{"compound": "clean (001)-oriented monoclinic HfO2 surface", "system": "surface O atom (bonded to 2 Hf, and to Si of the adsorbate; 0.1 Å above the adsorbate-free surface's top heavy atom) beside reacted Si(OEt)4 (split into C6H15O3Si (on Hf and O) and C2H5O (on Hf)), coverage 0.95 × 10¹⁴ cm⁻²", "method": "r²SCAN on r²SCAN+rVV10 geometries", "remark": "the surface is metastable, as it has a lower form; other products may be lower", "Bader charge of O (ground state) [e]": -1.51, "Bader charge of O (with the core hole, counting its charge) [e]": -0.86}
{"compound": "SiO2(101) (α-cristobalite, single SiOH: 4.9 nm⁻²)", "system": "surface O atom (bonded to Si, and to Fe of the adsorbate; 0.3 Å below the adsorbate-free surface's top heavy atom) beside the adsorbed product of the step O-Fe(C5H5)* + HCOOH → O-Fe(O2CH)* + CpH (earlier: FeCp2 binds at O-H and loses Cp as CpH), coverage 0.61 × 10¹⁴ cm⁻²", "method": "r²SCAN on r²SCAN+rVV10 geometries", "remark": "the product may have lower forms", "Bader charge of O (ground state) [e]": -1.47}
{"compound": "hydroxylated α-Al2O3(0001), with 15.3 bridging OH per nm²", "system": "surface O atom (bonded to H and 2 Al, and to Cu of the adsorbate; donating 2 H bonds to O; level with the adsorbate-free surface's top heavy atom) beside the adsorbed product of the step O-H* + [Cu(iPr-amd)]2 → O-Cu2(iPr-amd)* + HiPr-amd (iPr-amd = N,N'-diisopropylacetamidinato), coverage 0.73 per nm²", "method": "r²SCAN on r²SCAN+rVV10 geometries", "remark": "the product may have lower forms", "Bader charge of O (ground state) [e]": -1.44, "Bader charge of O (with the core hole, counting its charge) [e]": -0.93}
{"compound": "baddeleyite (zirconia)", "system": "complex of aluminum incorporated on the zirconium sublattice and germanium incorporated on the zirconium sublattice (Al_Zr–Ge_Zr), charge -1, atom: O with 1 Al at 1.92 Å and 2 Zr at 2.13 to 2.17 Å, 1.9 Å from the defect", "method": "r2SCAN", "Bader charge of O (ground state) [e]": -1.41, "change in the Bader charge of O (from the perfect crystal) [e]": -0.05}
{"compound": "β-gallium oxide", "system": "selenium incorporated on the oxygen sublattice (Se_O), charge +2, on the O site with 3 Ga at 1.84 to 1.94 Å, atom: O with 1 Se at 1.86 Å and 2 Ga at 1.94 to 2.13 Å, 1.9 Å from the defect", "method": "r2SCAN", "Bader charge of O (ground state) [e]": -1.11, "change in the Bader charge of O (from the perfect crystal) [e]": 0.19}
{"compound": "hydroxyl-covered anatase TiO2(001) with a terminal OH density of 4.7 × 10¹⁴ cm⁻²", "system": "surface O atom (bonded to 2 Ti, and to O of the adsorbate; 2.0 Å below the adsorbate-free surface's top heavy atom) beside adsorbed atomic O, coverage 0.78 × 10¹⁴ cm⁻²", "method": "r²SCAN on r²SCAN+rVV10 geometries", "remark": "the real surface's full reconstruction is left out; a bond of the surface opens", "Bader charge of O (ground state) [e]": -0.58}